Calculated properties

PET-OMat-S (machine-learned potential) predicts that CrIr$_{4}$Ta$_{8}$V$_{3}$ (Pm$\bar{3}$m) (remark: without LO-TO splitting) has a highest phonon wavenumber at q = 0 (without LO–TO splitting) of 271 cm-1.

SOGGA gives trirutile Bi$_{2}$MgO$_{6}$ an E$_{form}$ of -1.32 eV atom⁻¹.

MS-PBEl predicts that Ba2MoWO6 (Fm-3m) has an E$_{form}$ of -2.32 eV atom⁻¹.

PBEsol predicts that FePSe (P2$_{1}$/c) (-0.75% strain applied along the [001] axis) has a calculated minimum vertical band gap of 0.621 eV.